First-principles data

Pd-Ag compound PdAg₃ (I4/mmm, tetragonal) | r2SCAN meta-GGA | electrons per atom (filled shells, Pd 4d) 9.6 | band centre from the Fermi level (filled shells, Pd 4d) -2.08 eV | electrons per atom (filled shells, Ag 4d) 9.9 | band centre from the Fermi level (filled shells, Ag 4d) -4.55 eV
Y₂Ni₃Ge₂ (yttrium nickel germanide) (C2/m, monoclinic) | r2SCAN meta-GGA | electrons per atom (filled shells, Ge 4p) 3.2 | band centre from the Fermi level (filled shells, Ge 4p) -3.24 eV
C14H15BrN2O (P21) | r2SCAN+rVV10 | electrons per atom (filled shells, C 2p) 2.8 | band centre from the valence band top (filled shells, C 2p) -4.80 eV | electrons per atom (filled shells, H 1s) 0.7 | band centre from the valence band top (filled shells, H 1s) -5.58 eV | electrons per atom (filled shells, O 2p) 4.8 | band centre from the valence band top (filled shells, O 2p) -3.26 eV
Sc-Pt-Ga compound Sc₆Pt₅Ga (P2/m, monoclinic) | r2SCAN meta-GGA | electrons per atom (filled shells, Sc 3d) 1.8 | band centre from the Fermi level (filled shells, Sc 3d) -2.81 eV | electrons per atom (filled shells, Pt 5d) 9.0 | band centre from the Fermi level (filled shells, Pt 5d) -3.77 eV | electrons per atom (filled shells, Ga 4s) 1.3 | band centre from the Fermi level (filled shells, Ga 4s) -6.72 eV
Ca-Au-Al compound Ca₃Au₈Al₃ (C2/m, monoclinic) | r2SCAN meta-GGA | electrons per atom (filled shells, Au 5d) 9.7 | band centre from the Fermi level (filled shells, Au 5d) -4.97 eV | electrons per atom (filled shells, Al 3p) 2.6 | band centre from the Fermi level (filled shells, Al 3p) -3.55 eV
O₁₀P₂Sn₂Zn (Fdd2, orthorhombic) | r2SCAN meta-GGA | electrons per atom (filled shells, Zn 3d) 9.9 | band centre from the valence band top (filled shells, Zn 3d) -4.04 eV | electrons per atom (filled shells, Sn 5s) 0.6 | band centre from the valence band top (filled shells, Sn 5s) -7.24 eV | electrons per atom (filled shells, Sn 5p) 0.9 | band centre from the valence band top (filled shells, Sn 5p) -4.73 eV
Nb4GaGeC2 (P-6m2) | r2SCAN meta-GGA | electrons per atom (filled shells, Nb 4d) 4.1 | band centre from the Fermi level (filled shells, Nb 4d) -3.30 eV | electrons per atom (filled shells, Ga 4s) 1.1 | band centre from the Fermi level (filled shells, Ga 4s) -6.45 eV | electrons per atom (filled shells, Ga 4p) 2.1 | band centre from the Fermi level (filled shells, Ga 4p) -2.84 eV
Ba₄GeSb₄ (P4₂/nmc, tetragonal) | r2SCAN+rVV10 | electrons per atom (filled shells, Ba 5p) 6.0 | band centre from the valence band top (filled shells, Ba 5p) -13.60 eV | electrons per atom (filled shells, Ge 4s) 1.4 | band centre from the valence band top (filled shells, Ge 4s) -9.21 eV | electrons per atom (filled shells, Ge 4p) 2.8 | electrons per atom (filled shells, Sb 5s) 1.7
MoNi12Ge3 (P4/mmm) | r2SCAN meta-GGA | electrons per atom (filled shells, Mo 4d) 5.4 | band centre from the Fermi level (filled shells, Mo 4d) -3.90 eV | electrons per atom (filled shells, Ni 3d) 8.9 | band centre from the Fermi level (filled shells, Ni 3d) -2.32 eV | electrons per atom (filled shells, Ge 4s) 1.5 | band centre from the Fermi level (filled shells, Ge 4s) -10.09 eV
C₂₈H₂₂Cl₂N₂ (P1̄, triclinic) | r2SCAN+rVV10 | electrons per atom (filled shells, C 2p) 2.7 | band centre from the valence band top (filled shells, C 2p) -5.46 eV | electrons per atom (filled shells, H 1s) 0.6 | band centre from the valence band top (filled shells, H 1s) -6.59 eV | electrons per atom (filled shells, N 2p) 3.0 | band centre from the valence band top (filled shells, N 2p) -7.02 eV
ZrNbO₄ (zirconium niobium oxide) (C2/m, monoclinic) | r2SCAN meta-GGA | electrons per atom (filled shells, Zr 4d) 1.8 | band centre from the valence band top (filled shells, Zr 4d) -5.68 eV | electrons per atom (filled shells, Nb 4d) 2.8 | band centre from the valence band top (filled shells, Nb 4d) -4.86 eV | electrons per atom (filled shells, O 2p) 4.9 | band centre from the valence band top (filled shells, O 2p) -5.03 eV
Ba₂Pd₆GaAs (barium palladium gallium arsenide) (R3̄m, rhombohedral) | r2SCAN meta-GGA | electrons per atom (filled shells, Ga 4p) 2.3 | band centre from the Fermi level (filled shells, Ga 4p) -2.51 eV | electrons per atom (filled shells, As 4s) 1.5 | band centre from the Fermi level (filled shells, As 4s) -11.87 eV | electrons per atom (filled shells, As 4p) 3.9 | band centre from the Fermi level (filled shells, As 4p) -3.63 eV
KNpPuBr₆ (potassium neptunium plutonium bromide) (P3̄1c, trigonal) | r2SCAN+U | electrons per atom (filled shells, Pu 5f) 5.9 | band centre from the valence band top (filled shells, Pu 5f) -0.36 eV | electrons per atom (filled shells, Br 4p) 5.4 | band centre from the valence band top (filled shells, Br 4p) -4.77 eV
Rb2Sc2TiS6 (C2/m) | r2SCAN+rVV10 | electrons per atom (filled shells, Rb 4p) 6.0 | band centre from the valence band top (filled shells, Rb 4p) -10.72 eV | electrons per atom (filled shells, Sc 3d) 1.6 | electrons per atom (filled shells, Ti 3d) 2.5 | electrons per atom (filled shells, S 3p) 4.9 | band centre from the valence band top (filled shells, S 3p) -2.18 eV
GeRu₅Si₂Y₂ (P4/mbm, tetragonal) | r2SCAN meta-GGA | electrons per atom (filled shells, Ge 4p) 2.7 | band centre from the Fermi level (filled shells, Ge 4p) -3.54 eV | electrons per atom (filled shells, Si 3p) 2.6 | band centre from the Fermi level (filled shells, Si 3p) -4.13 eV
ordered Hf₀.₅Zr₀.₅Au₃ (Pmm2, orthorhombic) | r2SCAN meta-GGA | electrons per atom (filled shells, Hf 5d) 3.1 | band centre from the Fermi level (filled shells, Hf 5d) -3.28 eV | electrons per atom (filled shells, Zr 4d) 3.1 | band centre from the Fermi level (filled shells, Zr 4d) -3.04 eV | electrons per atom (filled shells, Au 5d) 9.6 | band centre from the Fermi level (filled shells, Au 5d) -5.10 eV
Ca₅Ga₂Sb₆ (calcium gallium antimonide) (Pbam, orthorhombic) | r2SCAN+rVV10 | electrons per atom (filled shells, Ga 4s) 1.2 | band centre from the valence band top (filled shells, Ga 4s) -7.21 eV | electrons per atom (filled shells, Ga 4p) 2.2 | electrons per atom (filled shells, Sb 5s) 1.7 | band centre from the valence band top (filled shells, Sb 5s) -9.26 eV | electrons per atom (filled shells, Sb 5p) 4.2
Br₂Cl₄Cs₂Se (I4/mmm, tetragonal) | r2SCAN+rVV10 | electrons per atom (filled shells, Cs 5p) 6.0 | band centre from the valence band top (filled shells, Cs 5p) -6.30 eV | electrons per atom (filled shells, Se 4p) 3.1 | electrons per atom (filled shells, Br 4p) 5.4 | band centre from the valence band top (filled shells, Br 4p) -1.10 eV | electrons per atom (filled shells, Cl 3p) 5.4
KTl2PdF6 (P21/c) | r2SCAN meta-GGA | electrons per atom (filled shells, Pd 4d) 7.9 | band centre from the valence band top (filled shells, Pd 4d) -3.02 eV | electrons per atom (filled shells, F 2p) 5.6 | band centre from the valence band top (filled shells, F 2p) -3.62 eV
Pt-In-Bi compound Pt₂InBi₂ (P2₁/m, monoclinic) | r2SCAN meta-GGA | electrons per atom (filled shells, Pt 5d) 9.0 | band centre from the Fermi level (filled shells, Pt 5d) -3.35 eV | electrons per atom (filled shells, In 5s) 1.3 | band centre from the Fermi level (filled shells, In 5s) -5.57 eV | electrons per atom (filled shells, In 5p) 1.8 | band centre from the Fermi level (filled shells, In 5p) -3.60 eV
AgSnP14 (Pnma) | r2SCAN meta-GGA | electrons per atom (filled shells, Ag 4d) 9.8 | band centre from the Fermi level (filled shells, Ag 4d) -4.26 eV | electrons per atom (filled shells, Sn 5s) 1.7 | band centre from the Fermi level (filled shells, Sn 5s) -5.86 eV | electrons per atom (filled shells, Sn 5p) 2.0 | band centre from the Fermi level (filled shells, Sn 5p) -2.89 eV
YbPb₂P₂ (ytterbium lead phosphide) (R3̄m, rhombohedral) | r2SCAN+rVV10 | electrons per atom (filled shells, Yb 5d) 1.8 | electrons per atom (filled shells, Yb 4f) 13.8 | band centre from the Fermi level (filled shells, Yb 4f) -0.40 eV | electrons per atom (filled shells, Pb 6s) 1.8 | band centre from the Fermi level (filled shells, Pb 6s) -8.64 eV | electrons per atom (filled shells, Pb 6p) 1.9
Cu-Zn-Al compound Cu₆ZnAl₂ (C2/c, monoclinic) | r2SCAN meta-GGA | electrons per atom (filled shells, Cu 3d) 9.8 | band centre from the Fermi level (filled shells, Cu 3d) -3.67 eV | electrons per atom (filled shells, Zn 3d) 10 | band centre from the Fermi level (filled shells, Zn 3d) -7.83 eV | electrons per atom (filled shells, Al 3p) 2.8 | band centre from the Fermi level (filled shells, Al 3p) -4.32 eV
La₁₂Co₅Ge (lanthanum cobalt germanide) (Immm, orthorhombic) | r2SCAN meta-GGA | electrons per atom (filled shells, Ge 4s) 1.5 | band centre from the Fermi level (filled shells, Ge 4s) -8.00 eV | electrons per atom (filled shells, Ge 4p) 3.0 | band centre from the Fermi level (filled shells, Ge 4p) -1.83 eV